Simulation summary

Q: What does r2SCAN meta-GGA give for Hf2BTe (P63/mmc)?
A: The shear modulus G is 94 GPa and the E-modulus is 226 GPa.

Q: What does the study of a defect (r2SCAN+rVV10, against HSE06's band edges) give for the H$_\text{i}$ defect in AlHgCuTe$_3$ (C222)?
A: The E$_{form}$ (mid-gap Fermi level, growth conditions favoring the defect) is 1.55 eV.

Task: estimate the r2SCAN meta-GGA result for Sc$_7$Y$_3$O$_{14}$ (Amm2).
Answer: bulk modulus 187 GPa

Q: What does r2SCAN meta-GGA give for ScH$_2$Br (P2$_1$/c)?
A: The volume is 17 Å^3/atom.

Q: What does r2SCAN meta-GGA give for BeAgNaSiS$_4$ (I$\bar{4}$)?
A: The net spin moment is 0.0 μ_B/atom.

Task: estimate the r2SCAN meta-GGA result for interstitial He in NaTaN2 (I-42d).
Answer: binding energy E$_b$ of one inserted He atom -0.80 eV, relaxation volume of one He interstitial 5.4 Å^3 and net cell magnetic moment change ΔM for one added He atom 0.00 Bohr magnetons

Q: What does r2SCAN+rVV10 give for a (110) slab of ZnRhSb (F$\bar{4}$3m)?
A: The surface energy is 1.2 J/m2.

Q: What does r2SCAN+U give for TiY$_3$O$_6$ (R$\bar{3}$)?
A: The volume is 14 Å^3/atom.

Q: What does r2SCAN meta-GGA give for a (131) slab of ordered W$_{0.5}$Mo$_{0.5}$ (Cmmm)?
A: The electron work function is 4.2 eV.

Q: What does r2SCAN+rVV10 give for a (102) slab of ordered ZnBe$_4$Se$_{3.5}$S$_{1.5}$ (P1)?
A: The surface energy is 0.7 J/m2.

Q: What does HSE06 hybrid DFT give for BaLiSb (P6$_3$/mmc)?
A: The calculated energy gap is 1.3 eV.

Task: estimate the r2SCAN meta-GGA result for a (001) slab of CuPb$_4$Cs$_3$F$_{12}$ (P2/m) (remark: from the mean of two faces 1.2 eV apart; a learned potential puts a cut that couldn't be used 0.08 J/m² lower).
Answer: IE (semilocal DFT) 4.55 eV and electron affinity E$_{ea}$ calculated with a semilocal XC functional 1.40 eV

Task: estimate the r2SCAN meta-GGA result for TlIn$_5$Zr$_2$B$_8$O$_{24}$ (R$\bar{3}$).
Answer: ΔH$_f$ -2.5 eV per atom

Q: What does r2SCAN meta-GGA give for NbVC (P3m1)?
A: The volume is 12 Å^3/atom.

Task: estimate the a learned potential, on slabs that it relaxed and DFT didn't result for TaTi$_3$C$_4$ (Pm$\bar{3}$m).
Answer: Wulff-averaged surface energy from slabs optimized by a machine learning interatomic potential without DFT relaxation 2.13 J/m2, percentage area of the dominant form in the equilibrium habit, from slabs optimised with a machine-learned interatomic potential and not DFT 100 %, flatness of the equilibrium crystal shape from slabs relaxed with a machine-learning potential rather than DFT 1, equilibrium crystal shape (ECS) elongation from MLFF-relaxed slabs without DFT relaxation 1 and Wulff shape sphericity (MLIP-relaxed slabs, no DFT relaxation) 0.81

Task: estimate the HSE06 hybrid DFT result for TiCaSiO$_5$ (C2/c).
Answer: calculated minimum direct band gap 4.78 eV

Task: estimate the r2SCAN meta-GGA result for FeNi3 (Cmmm) (remark: 65% if the elements aren't told apart).
Answer: surface area fraction of the dominant form on the equilibrium crystal shape 34 %

Q: What does r2SCAN meta-GGA give for La2NiGeO6 (R-3)?
A: The shear modulus G is 73 GPa and the E-modulus is 193 GPa.

Task: estimate the r2SCAN meta-GGA result for the (10-1) surface of Pt2Zn (P2/m).
Answer: electron work function 5.2 eV

Q: What does HSE06 hybrid DFT give for ZnBe6O7 (R3)?
A: The net spin moment is 0.0 μ_B/atom.

Q: What does a search for hops corrected in HSE06 (with a learned potential, which alone relaxed some or all structures) give for double perovskite NbInBa$_2$O$_6$ (ion: H, by: interstitial, directions: 3)?
A: The HSE06-calculated migration energy E$_m$ for 3D diffusion of H_i is 0.42 eV.

Task: estimate the r2SCAN meta-GGA result for MgAg$_2$GeO$_4$ (P2/m).
Answer: volume 12 Å^3/atom

Q: What does r2SCAN meta-GGA give for Pt$_4$HgTe$_3$ (P$\bar{3}$m1)?
A: The ΔH$_f$ is -0.3 eV per atom.

Task: estimate the r2SCAN meta-GGA result for the neutral V$_\text{O}$ defect in ZrPbCa$_2$Si$_2$O$_{10}$ (P$\bar{1}$).
Answer: net moment change per monovacancy (ΔM$_{vac}$) 0.00 Bohr magnetons